GGA-PBEsol run on Co3TaTi2 in P4/mmm, tetragonal, Mg-on-Ti substitution, 1 of 8 replaced finished: length of lattice vector a = 2.862 Å, c = 9.447 Å, mean distance between the dopant and its 8 nearest neighbours = 2.548 Å, atomic volume change ΔΩ/Ω0 = -0.034 %
r2SCAN+SOC run on Ta2Zr3C5 in C2/m, monoclinic, (100)-oriented surface, 9.3 Å thick finished: density of states within about 0.2 eV of the Fermi energy = 0.496 states/eV per atom
r²SCAN run on In4Cu2Sr3 in C2/m, monoclinic, (110)-oriented surface, 4.3 Å thick finished: work function = 2.79 eV
r²SCAN run on InGa3As4 in Pm-3m (remark: doubtful: the cell and its end members may not have kept one structure) finished: enthalpy of mixing ΔH_mix from the Fm-3m end members InAs and GaAs = 35.68 meV per atom
GGA-PBEsol run on Ag5Rh4 in I4/mmm, tetragonal finished: atomic volume = 15.1 Å^3/atom
GGA-PBEsol run on V2MgO2F6 in C2, monoclinic, neutral interstitial O, 33-site supercell, all Δμ = 0 relative to the elemental phases finished: formation enthalpy = 1.56 eV
HISS run on SnBa5Ge2 in Fmmm, orthorhombic, Ca-on-Ba substitution (14-fold site), 1 of 20 replaced finished: density of states within about 0.4 eV of the Fermi energy = 0.215 states/eV per atom
GGA-PBEsol run on Ni4YAs2 in P42/mnm, tetragonal, neutral Y-site vacancy, simulation box of 28 atoms finished: density of states within about 0.4 eV of the Fermi energy = 0.788 states/eV per atom
WC run on InHf2N in R-3m, rhombohedral, C-on-N substitution, 1 of 7 replaced (remark: doubtful: it includes the strain energy of another functional's geometry) finished: substitution energy = 1.59 eV
HISS run on Mg2Cd3SSe4 in R3m, (11-20) surface, 8.4 Å film finished: computed minimum vertical band gap = 3.130 eV
OFR2 run on ZrIrP in Pnma, Te substituting for P, 1 in 8 finished: density of states within about 0.4 eV of the Fermi energy = 0.340 states/eV per atom
PBEsol+DMFT run on Fe3Ir in Pmmn, (100) surface, 8.0 Å film finished: largest persistent d-electron local moment in the paramagnet = 1.692 Bohr magnetons, maximum equal-time d-shell moment = 2.383 Bohr magnetons, quasiparticle mass renormalization = 2.737